Computed values

SbO(PO₄) (space group C2/c), fluorine incorporated on the oxygen sublattice (F_{O}) | the study of a defect in HSE06 (with r2SCAN's lattice and size correction) | dopant donor level below the conduction-band bottom, by HSE06 1.06 eV | defect's acceptor level by HSE06, above the valence-band top 3.88 eV | defect's deepest level by HSE06, from the nearer band edge 1.06 eV
Pt₅Cd₂AlSi₇ (space group C2/c) | r2SCAN | theoretical band gap 0.00 eV
TlGa₉(OH)₁₀F₂₀ (space group P1̄) | r2SCAN | hole self-trapping energy 1.47 eV | depth of the self-trapped hole's level 3.25 eV
NaBaCuSe2 (space group Fddd) | r2SCAN | density 5.19 g/cm³ | energy above competing phases 140 meV/atom | cohesive energy 3.68 eV/atom
MgInAlS₄ (space group Pnma) | r2SCAN+rVV10 | net magnetic moment 0.00 μB/atom
Mn₂ZrF₈·6H₂O (space group C2/c) | r2SCAN+U+rVV10 | barrier to sliding 35.94 meV/Å² | barrier to sliding, at the harder gap if there are two 35.94 meV/Å²
SmNi4Sn2 (space group I4/mcm) | r2SCAN | formation energy -0.40 eV/atom
La₃Lu₃MoSb₂ (space group P6̄2m) | PBEsol | shear modulus 34 GPa | Young's modulus 87 GPa
Mg₂CdZn₂S₅ (space group Pm) | derived from a search for surface states (r2SCAN) (remark: may differ on a face or cut of like energy) | share of the crystal's semilocal gap that the face keeps 91 %
CaLaNiTaO₆ (space group P2₁) | r2SCAN+U | net magnetic moment 0.00 μB/atom
Ti₄Be₂C₅ (space group P3̄m1), (011̄3) surface plane | r2SCAN | work function 4.40 eV
Ni₃GaSi₅ (space group Imm2) | PBEsol | bulk modulus 157 GPa